First-principles data

[r2SCAN] Ir3 Si1 (I4/mcm, No. 140): E = 326 GPa
[r2SCAN+rVV10] B1 Br1 O3 Pb2 (P321, No. 150): cell volume per atom = 20.3 Å3/atom